We ran DFT-PBE on a (010)-oriented monoclinic MoGeSi surface (P2_1/m) (film thickness 6.8 Å) and found that its density of electronic states g(E) within roughly 0.2 eV on either side of the Fermi level is 0.374 states/eV per atom. We ran DFT-PBE on a (111)-oriented cubic trinickel silicide surface (Pm-3m) (film thickness 8.0 Å) and found that its density of electronic states g(E) within roughly 0.2 eV on either side of the Fermi level is 1.017 states/eV per atom. We ran DFT-PBEsol on a (11-20)-oriented rhombohedral RuRh surface (R-3m) (film thickness 5.3 Å) and found that its density of electronic states g(E) within roughly 0.2 eV on either side of the Fermi level is 1.516 states/eV per atom. When the (11-20) surface of delta-WN (P-6m2) (8.6 Å film) is calculated with DFT-PBEsol, the density of electronic states g(E) within roughly 0.2 eV on either side of the Fermi level is 0.539 states/eV per atom. When Ti2CN (R-3m) is calculated with DFT-r2SCAN, the density of electronic states g(E) within roughly 0.2 eV on either side of the Fermi level is 0.322 states/eV per atom and the mean Fermi speed is 6.172 10⁵ m/s. We ran DFT-PBE on a (110)-oriented monoclinic HfTiSi2 surface (P2_1/m) (film thickness 12.0 Å) and found that its density of electronic states g(E) within roughly 0.2 eV on either side of the Fermi level is 0.645 states/eV per atom. We ran DFT-PBE on a (10-11)-oriented rhombohedral Au4Cu surface (R-3m) (film thickness 10.1 Å) and found that its density of electronic states g(E) within roughly 0.2 eV on either side of the Fermi level is 0.327 states/eV per atom. We ran PBE+D3(BJ) on a 2D slab of orthorhombic NbWSe4 (Pmn2_1) (2 monolayers) and found that its density of electronic states g(E) within roughly 0.2 eV on either side of the Fermi level is 0.390 states/eV per atom. We ran DFT (LDA) on the (001) surface of K2NiF4-type Ba2RuO4 (I4/mmm) (20.0 Å film) and found that its density of electronic states g(E) within roughly 0.2 eV on either side of the Fermi level is 0.577 states/eV per atom. When a (110)-oriented tetragonal Fe2Co3Ga surface (P4/mmm) (film thickness 6.0 Å) is calculated with DFT-PBEsol (remark: doubtful), the density of electronic states g(E) within roughly 0.2 eV on either side of the Fermi level is 0.753 states/eV per atom. We ran DFT-PBEsol on a (010)-oriented monoclinic Ag2CuSn surface (P2_1/m) (film thickness 6.9 Å) and found that its density of electronic states g(E) within roughly 0.2 eV on either side of the Fermi level is 0.318 states/eV per atom. When a (11-20)-oriented trigonal WMoC surface (P3m1) (film thickness 6.1 Å) is calculated with DFT-PBEsol, the density of electronic states g(E) within roughly 0.2 eV on either side of the Fermi level is 0.808 states/eV per atom.